DFT results

Sr2TiMnO6 (Fm-3m) by PBEsol (remark: not the ground state) -> cell length a 7.659 Å, calculated density 5.530 g cm⁻³, average nearest-neighbor distance 2.056 Å
PbSi4Ge5 (I-4m2), +2% biaxial strain in the (001) plane by r2SCAN -> cell length a 4.091 Å, c-axis lattice parameter 28.27 Å, calculated density 4.793 g cm⁻³, average nearest-neighbor distance 2.464 Å, shortest center-to-vertex distance in the Si coordination polyhedron 2.434 Å, distance from silicon to the furthest atom in its first coordination sphere 2.451 Å
orthorhombic ordered W<sub>0.5</sub>Mo<sub>0.5</sub> (No. 67), +1.6% equibiaxial strain in (001) by PBEsol -> cell length a 3.190 Å, unit-cell edge length b 4.516 Å, c-axis lattice parameter 8.764 Å, calculated density 14.72 g cm⁻³, average nearest-neighbor distance 2.705 Å, shortest center-to-vertex distance in the W coordination polyhedron 2.710 Å
monoclinic PtNiGe (No. 6), +0.8% equibiaxial strain in (010) by PBE -> cell length a 6.549 Å, unit-cell edge length b 3.580 Å, c-axis lattice parameter 7.400 Å, calculated density 12.50 g cm⁻³, average nearest-neighbor distance 2.401 Å, shortest center-to-vertex distance in the Ge coordination polyhedron 2.296 Å
tetragonal CoNi<sub>2</sub>Cu (No. 99), -1% equibiaxial strain in (001) by PBE -> cell length a 2.468 Å, c-axis lattice parameter 7.255 Å, calculated density 9.012 g cm⁻³, average nearest-neighbor distance 2.467 Å, shortest center-to-vertex distance in the Co coordination polyhedron 2.467 Å, distance from cobalt to the furthest atom in its first coordination sphere 2.570 Å
orthorhombic Eu<sub>2</sub>Zn<sub>3</sub>Ge (No. 26) by PBE+U -> cell length a 4.604 Å, unit-cell edge length b 7.897 Å, c-axis lattice parameter 7.599 Å
orthorhombic PtNiGe<sub>2</sub> (No. 26) by PBE -> cell length a 3.598 Å, unit-cell edge length b 6.061 Å, c-axis lattice parameter 5.610 Å, calculated density 10.83 g cm⁻³, average nearest-neighbor distance 2.426 Å, shortest center-to-vertex distance in the Pt coordination polyhedron 2.470 Å
trigonal Pb<sub>2</sub>Bi<sub>2</sub>Se<sub>5</sub> (No. 164), +2% equibiaxial strain in (0001) by rev-vdW-DF2 -> cell length a 4.332 Å, c-axis lattice parameter 16.38 Å, calculated density 7.655 g cm⁻³, average nearest-neighbor distance 2.998 Å, shortest center-to-vertex distance in the Pb coordination polyhedron 3.074 Å, distance from lead to the furthest atom in its first coordination sphere 3.085 Å [measured: unstrained Pb2Bi2Se5 (Pb2Bi2Se5 type, P-3m1): a = 4.22, c = 16.42 Å]